DFT results

r²SCAN predicts that Ti₃NbC₄ in Cmmm has an average Ti Bader charge of 1.79 e, an average Nb Bader charge of 1.92 e and an average C Bader charge of -1.82 e.

r²SCAN gives MgGa2S4 in I-42m an average Mg Bader charge of 1.68 e, an average Ga Bader charge of 1.33 e and an average S Bader charge of -1.08 e.

r²SCAN gives SrLaPd2As2 in P-3m1 an average Sr Bader charge of 1.44 e, an average La Bader charge of 1.68 e, an average Pd Bader charge of -0.63 e and an average As Bader charge of -0.93 e.

r²SCAN predicts that PtSbS in P2₁3 has an average Pt Bader charge of -0.34 e, an average Sb Bader charge of 0.96 e and an average S Bader charge of -0.62 e.

r²SCAN gives SrRhIrGe₂ in P4/nmm an average Sr Bader charge of 1.41 e, an average Rh Bader charge of -0.61 e, an average Ir Bader charge of -1.23 e and an average Ge Bader charge of 0.22 e.

r²SCAN predicts that Ca₃LaPt₈ in R3m has an average Ca Bader charge of 1.41 e, an average La Bader charge of 1.58 e and an average Pt Bader charge of -0.73 e.

r²SCAN predicts that PbBiO2Cl in Cmcm has an average Pb Bader charge of 1.38 e, an average Bi Bader charge of 1.88 e, an average O Bader charge of -1.24 e and an average Cl Bader charge of -0.78 e.

r²SCAN gives Mg₂Ir₅AlP₂ in P4/mbm an average Mg Bader charge of 1.69 e, an average Ir Bader charge of -1.05 e, an average Al Bader charge of 2.04 e and an average P Bader charge of -0.07 e.